1. GeSb2Te4 (GST124) in R3m, neutral Te self-interstitial, 28-atom supercell, referenced to the pure elements: DFT (PBEsol) (remark: doubtful: it includes the strain energy of another functional's geometry) formation energy 1.57 eV
2. CdHgS2 in P3m1, neutral S self-interstitial, 36-atom supercell, referenced to the pure elements: revTPSS (remark: doubtful: it includes the strain energy of another functional's geometry) formation energy 1.43 eV
3. SrCaTi2O6 in I-42m, neutral Ti-on-Sr antisite, 40-atom cell, from the pure elements: DFT (PBE) (remark: doubtful: it includes the strain energy of another functional's geometry) formation energy 3.28 eV
4. HfNbO4 in P-4m2, neutral Li interstitial defect, 24-atom supercell, referenced to the pure elements: r2SCAN+rVV10 (remark: doubtful: it includes the strain energy of another functional's geometry) formation energy 0.69 eV
5. InGaPAs in R3m, neutral In-on-As antisite, 28-atom supercell, referenced to the pure elements: DFT (PBE) formation energy 2.38 eV
6. TiTaAl6 in Cmmm, neutral Ti-on-Ta antisite, 32-atom supercell, referenced to the pure elements: DFT (PBEsol) formation energy -0.33 eV
7. HfZrSnS6 in P3m1, neutral Hf self-interstitial, 36-atom supercell, referenced to the pure elements: PET-MAD-S 1.6+D3(BJ) (machine-learned potential) formation energy -3.11 eV
8. InBAlAs3 in Imm2, neutral Al self-interstitial, 30-atom supercell, referenced to the pure elements: DFT (PBEsol) formation energy 1.49 eV
9. InAlPSb in R3m, neutral Sb vacancy, 28-atom supercell, referenced to the pure elements: DFT-LDA (remark: doubtful) formation energy 0.62 eV
10. Ti2HgC2 in P4mm, neutral C self-interstitial, 40-atom supercell, referenced to the pure elements: PET-OMat-S (machine-learned potential) formation energy 1.57 eV
11. GeSi11 in P-4m2, neutral Ge vacancy, in the silicon-rich limit, using a cell of 48 atoms: DFT (PBE) formation energy 3.54 eV
12. LaYAl2O6 in R32, neutral O vacancy (5-fold site), 40-atom supercell, referenced to the pure elements: SevenNet-0 (machine-learned potential) formation energy 7.52 eV
13. SnGe7Si4 in P3m1, neutral Si-on-Ge antisite (site 4 of 7), 48-atom supercell, referenced to the pure elements: DFT (PBEsol) formation energy 0.02 eV
14. MgZnO2 in P3m1, neutral Li interstitial defect, 32-atom supercell, referenced to the pure elements: DFT (PBE) formation energy 0.34 eV
15. HfCl4 in P-1, neutral Hf vacancy, 30-atom cell, Cl-rich: DFT-LDA (remark: doubtful: it includes the strain energy of another functional's geometry) formation energy 0.14 eV
16. Mg2Cd2SeTe3 in Pmmm, neutral Se vacancy, 32-atom supercell, referenced to the pure elements: DFT (r2SCAN) formation energy 2.67 eV
17. 2H-SiC in P63mc, neutral Li interstitial, under +1.5% of biaxial strain in the (0001) plane, 36-atom cell, C-rich: SevenNet-0 (machine-learned potential) formation energy 0.97 eV
18. In2AsSb in P3m1, neutral In self-interstitial, 36-atom supercell, referenced to the pure elements: DFT-LDA (remark: doubtful: it includes the strain energy of another functional's geometry) formation energy 0.89 eV
19. W4Se7Te in P3m1, neutral W vacancy (site 2 of 4), 36-atom cell, from the pure elements: PBE+D3(BJ) formation energy 4.87 eV
20. LiAgTaNbO6 in C2, neutral Li self-interstitial, 30-atom supercell, referenced to the pure elements: DFT (PBE) formation energy -0.66 eV
21. PdTe2 (palladium ditelluride) in Pa-3, neutral Pd-on-Te antisite, in the tellurium-rich limit, using a cell of 24 atoms: PET-OMat-S (machine-learned potential) formation energy 1.57 eV
22. MgZn3O4 in P3m1, neutral O interstitial, 32-atom cell, from the pure elements: MACE-MPA-0 (machine-learned potential) formation energy 1.36 eV
23. Ti4CN3 in Cmmm, neutral Ti vacancy (next to 1 C and 5 N), 32-atom supercell, referenced to the pure elements: DFT (r2SCAN) formation energy 4.06 eV
24. NbMoSe4 in P-3m1, neutral Se vacancy (site 3 of 4), 36-atom supercell, referenced to the pure elements: optB88-vdW (remark: doubtful: it includes the strain energy of another functional's geometry) formation energy 2.40 eV
25. CoSbS in P213, neutral Co vacancy, 24-atom cell, from the pure elements: DFT (PBEsol) formation energy 2.39 eV
26. LiSb in P4/mmm, neutral Sb-on-Li antisite, in the lithium-rich limit, using a cell of 32 atoms: DFT (r2SCAN) (remark: doubtful) formation energy 3.13 eV
27. In4GaAs4Sb in Cm, neutral As vacancy (site 3 of 4), 30-atom supercell, referenced to the pure elements: DFT (PBE) (remark: doubtful: it includes the strain energy of another functional's geometry) formation energy 1.95 eV
28. Hg6SSe2Te3 in P3m1, neutral Hg vacancy (site 6 of 6), 36-atom cell, from the pure elements: DFT (r2SCAN) formation energy 1.66 eV
29. Zr3CN in R-3, neutral C-on-N antisite, 30-atom supercell, referenced to the pure elements: r2SCAN+D3(BJ)-ATM formation energy 2.12 eV
30. Ga4TeSe2S in P3m1, neutral Ga vacancy (site 4 of 4), 32-atom supercell, referenced to the pure elements: PBE+D3(BJ) formation energy 2.51 eV
31. YB6 (yttrium hexaboride) in Pm-3m, neutral B vacancy, in the boron-rich limit, using a cell of 28 atoms: DFT (PBE) (remark: doubtful: it includes the strain energy of another functional's geometry) formation energy 2.75 eV
32. MgCdHgSe3 in P3m1, neutral Hg-on-Mg antisite, 24-atom cell, from the pure elements: DFT (PBEsol) formation energy 2.07 eV